r²SCAN+D3(BJ) gives Hf2S7SeZr2 (Cm) a lattice constant a of 13.41 Å, a lattice parameter b of 3.659 Å, a c lattice constant of 12.68 Å, a crystal density of 5.107 g cm⁻³, a mean distance to the closest neighbouring atom of 2.547 Å and a conventional unit-cell parameter β of 118.2 °.
r2SCAN gives rhombohedral antimony a lattice constant a of 4.343 Å, a c lattice constant of 11.62 Å, a crystal density of 6.389 g cm⁻³, a mean distance to the closest neighbouring atom of 2.926 Å and an average distance from Sb to its 6 nearest neighbors of 3.187 Å. When Sb (R-3m) is measured, a = 4.31 Å (trigonal) and the density is 6.69 g/cm³ (hexagonal, 293 K).
r2SCAN gives BaGa2Ni2 (I4/mmm) a lattice constant a of 4.169 Å, a c lattice constant of 11.20 Å, a crystal density of 6.725 g cm⁻³, a mean distance to the closest neighbouring atom of 2.612 Å and a shortest interatomic distance of 2.433 Å.
r2SCAN predicts that the point defect Mo_V (site 1 of 3) in AlV5 (C2/m) (substitution level 1/20) has a lattice constant a of 4.308 Å, a lattice parameter b of 12.41 Å, a c lattice constant of 3.069 Å, a mean dopant–neighbour distance over the 8 closest atoms of 2.605 Å and a relative variation of the volume per atom of 0.731 %.